Computed values

LAK on r²SCAN geometries run on amorphous oxide of In and Ga in the atomic ratio 1:1, Ga atom (bonded to 5 O; 3.52 Å from the defect) at an O vacancy (charge 0; the missing O was bonded to 1 In and 2 Ga; nearest metals Ga at 1.5 Å, In at 1.6 Å, Ga at 2.6 Å, Ga at 3.3 Å and In at 3.4 Å) (remark: such values missed their lab check; a learned potential made the glass) finished: ⁷¹Ga QCC (C_Q) = 21.3 MHz
HSE06 on r²SCAN geometries run on amorphous oxide with a metal composition of In:Ga:Zn = 1:2:1, Ga atom (bonded to 4 O at 1.82 to 1.92 Å) (the lower in coupling of 2 such), defect-free, quenched sample 6 (remark: such values missed their lab check; a learned potential made the glass; the sign means little, as η is near 1) finished: ⁷¹Ga QCC (C_Q) = 12.2 MHz
HSE06 on r²SCAN geometries run on amorphous oxide with a metal composition of In:Ga:Zn = 1:3:6, Ga atom (bonded to 4 O; 3.26 Å from the defect) at interstitial H (charge +1; as a hydroxyl; nearest metals Ga at 2.4 Å, Zn at 2.6 Å, Zn at 2.6 Å, Ga at 2.8 Å and Zn at 3.1 Å) (remark: such values missed their lab check; a learned potential made the glass) finished: ⁷¹Ga QCC (C_Q) = 13.7 MHz
r²SCAN run on amorphous oxide with a metal composition of In:Ga:Zn = 2:3:1, Ga atom (bonded to 5 O at 1.89 to 1.98 Å), defect-free, quenched sample 8 (remark: such values missed their lab check; a learned potential made the glass) finished: ⁷¹Ga QCC (C_Q) = 21.6 MHz, electric-field-gradient (EFG) asymmetry η = 0.43
HSE06 on r²SCAN geometries run on amorphous oxide with a metal composition of In:Ga:Zn = 1:4:1, Ga atom (bonded to 4 O; 2.93 Å from the defect) at an O vacancy holding two H (charge +2; as one H on metal and a hydroxyl; the missing O was bonded to 2 Ga and 1 Zn; nearest metals Ga at 1.9 Å, Ga at 2.2 Å, Zn at 2.6 Å, Ga at 3.0 Å and Ga at 3.6 Å) (remark: such values missed their lab check; a learned potential made the glass) finished: ⁷¹Ga QCC (C_Q) = 21.3 MHz
r²SCAN run on amorphous oxide of Ga and Zn in the atomic ratio 2:1, Ga atom (bonded to 4 O at 1.81 to 1.86 Å), defect-free, quenched sample 6 (remark: such values missed their lab check; a learned potential made the glass) finished: ⁷¹Ga QCC (C_Q) = 18.6 MHz, electric-field-gradient (EFG) asymmetry η = 0.46
HSE06 on r²SCAN geometries run on amorphous oxide of Ga and Zn in the atomic ratio 5:1, Ga atom (bonded to 4 O; 3.57 Å from the defect) at an O vacancy (charge 0; the missing O was bonded to 3 Ga; nearest metals Ga at 1.5 Å, Ga at 1.6 Å, Ga at 2.2 Å, Ga at 3.1 Å and Zn at 3.5 Å) (remark: such values missed their lab check; a learned potential made the glass) finished: ⁷¹Ga QCC (C_Q) = -17.0 MHz
LAK on r²SCAN geometries run on amorphous In-Ga-Zn oxide (In:Ga:Zn = 2:1:3), Ga atom (bonded to 4 O; to 5 O without the defect; 2.39 Å from the defect) at an O vacancy holding one H (charge -1; as H on metal; the missing O was bonded to 2 In, 1 Ga and 1 Zn; nearest metals In at 1.8 Å, In at 2.2 Å, Ga at 2.4 Å, Zn at 2.8 Å and Zn at 3.4 Å) (remark: such values missed their lab check; a learned potential made the glass; it may ionize in a larger cell; metals trap two of the electrons, and in HSE06 such forms are almost never as stable as charge +1; includes a lasting rearrangement of the glass) finished: ⁷¹Ga QCC (C_Q) = 24.5 MHz
r²SCAN run on Ga₂O₃ with an amorphous structure, Ga atom (bonded to 6 O; 3.82 Å from the defect) at an O vacancy holding one H (charge +1; as H on metal; the missing O was bonded to 3 Ga; nearest metals Ga at 1.7 Å, Ga at 1.9 Å, Ga at 2.8 Å, Ga at 2.9 Å and Ga at 3.2 Å) (remark: such values missed their lab check; a learned potential made the glass) finished: ⁷¹Ga QCC (C_Q) = 21.0 MHz, electric-field-gradient (EFG) asymmetry η = 0.36
LAK on r²SCAN geometries run on amorphous Ga-Zn oxide (Ga:Zn = 1:1), Ga atom (bonded to 4 O; 2.20 Å from the defect) at an O vacancy (charge +2; the missing O was bonded to 2 Ga and 1 Zn; nearest metals Ga at 2.0 Å, Ga at 2.1 Å, Zn at 2.1 Å, Ga at 2.2 Å and Ga at 3.2 Å) (remark: such values missed their lab check; a learned potential made the glass; includes a lasting rearrangement of the glass) finished: ⁷¹Ga QCC (C_Q) = -21.0 MHz
r²SCAN run on amorphous Ga-Zn oxide (Ga:Zn = 1:5), Ga atom (neighbours O at 1.86, 1.92 and 2.05 Å; H at 1.71 Å; nearest metal Ga at 2.58 Å; 1.43 Å from the defect) at an O vacancy holding one H (charge -1; as H on metal; the missing O was bonded to 2 Ga and 1 Zn; nearest metals Ga at 1.4 Å, Ga at 1.6 Å, Zn at 1.7 Å, Zn at 3.2 Å and Zn at 3.3 Å) (remark: such values missed their lab check; a learned potential made the glass; it may ionize in a larger cell; metals trap two of the electrons, and in HSE06 such forms are almost never as stable as charge +1) finished: ⁷¹Ga QCC (C_Q) = 9.1 MHz, electric-field-gradient (EFG) asymmetry η = 0.86
r²SCAN run on amorphous oxide of In and Ga in the atomic ratio 1:5, Ga atom (bonded to 4 O; 3.10 Å from the defect) at an O vacancy (charge +2; the missing O was bonded to 2 In and 2 Ga; nearest metals Ga at 1.7 Å, Ga at 2.2 Å, In at 2.5 Å, In at 2.9 Å and Ga at 3.1 Å) (remark: such values missed their lab check; a learned potential made the glass; includes a lasting rearrangement of the glass; the sign means little, as η is near 1) finished: ⁷¹Ga QCC (C_Q) = -32.6 MHz, electric-field-gradient (EFG) asymmetry η = 0.95